DFT results

Compound & System & Method & Remark & Result \\
\hline
adsorbate-free amorphous HfO2 & reaction Ru(dmbd)(CO)3 → Ru(dmbd)(CO)2* + CO (Ru(dmbd)(CO)3 = tricarbonyl(2,3-dimethylbutadiene)ruthenium), 1.19 nm² cell & ωB97M-V//r²SCAN+rVV10 & r2SCAN+rVV10 missed its lab check on barriers; a lower path may exist; one patch of a glass that a learned potential made & Ea from the adsorbed state 1.49 eV; transition-state energy relative to the separated reactants 0.13 eV \\
pristine TiN(100) & reaction Si2Cl6 → Si(SiCl3)Cl2* + Cl* at a full inhibitor layer of butanethiol (bound by BuSH → C4H9S* + ½ H2; 5.6 per nm²), less one molecule per cell,, 1.78 nm² cell, gas at 10 Pa & transition-state theory on r²SCAN+rVV10 & not checked against measurements; a product has no bond to the surface, and might desorb; from a constrained structure, not a true saddle; includes a rearrangement of the surface; other bonds change too; the inhibitors move aside, over an unknown barrier; the product can fall back, so it assumes a further step that takes 1 s; the reference layer relaxed to a lower form; the top may be a constrained point on the way into the layer; with estimated vibrations & log10 of the net turnover frequency in s⁻¹ at 250 °C, neglecting competing reactions -14.5; log10 of the net turnover frequency in s⁻¹ at 400 °C, neglecting competing reactions -14.4; log10 of the net turnover frequency in s⁻¹ at 550 °C, neglecting competing reactions -14.3 \\